{"compound": "short-circuited W(110)/Hf₀.₅Zr₀.₅O₂(001)/W(110) capacitor with a polar Pca2_1 film", "system": "8 cation layers thick, ordered alloy, bcc W strained to match the film, abrupt single-domain model, polarization referenced to cubic fluorite, top interface with all outermost cations replaced by Y and 1/2 O removed per outermost cation, polarization pointing toward that interface", "method": "r²SCAN+rVV10", "remark": "the same calculation in HSE06 missed its lab check", "electron barrier (interface that the polarization points away from) [eV]": 1.41, "electron barrier (interface that the polarization points toward) [eV]": 1.01, "hole barrier (interface that the polarization points away from) [eV]": 3.17, "hole barrier (interface that the polarization points toward) [eV]": 3.57}
{"compound": "sublimation reaction 2 NbOCl₃(s) → Nb₂Cl₆O₂(g)", "system": "one-dimensional polymer, space group P-421m, primitive-cell Z = 4", "method": "PBE0-D4//rev-vdW-DF2", "remark": "the same calculation in rev-vdW-DF2 missed its lab check on differences between like compounds", "static sublimation energy (no vibrations) [kJ/mol]": 175.4, "sublimation enthalpy at 298 K [kJ/mol]": 171.6}
{"compound": "amorphous InGaZnO4 (cooled at 270 K/ps)", "system": "O atom (bonded to 3 In and 1 Ga; 3.53 Å from the defect) at an O vacancy (charge 0; the missing O was bonded to 1 In, 1 Ga and 1 Zn; nearest metals Zn at 1.3 Å, Ga at 2.0 Å, In at 2.4 Å, Ga at 3.2 Å and Ga at 3.5 Å)", "method": "LAK on r²SCAN geometries", "remark": "such values missed their lab check; a learned potential made the glass", "quadrupole coupling C_Q of ¹⁷O [MHz]": 2.75}
{"compound": "gas-phase dissociative ionization e⁻ + AlMe(AsH3) → AlMe⁺ + AsH3 + 2 e⁻", "method": "r²SCAN-D4//ωB97X-D3(BJ)", "remark": "not checked against measurements", "thermochemical threshold energy at 0 K [eV]": 7.66}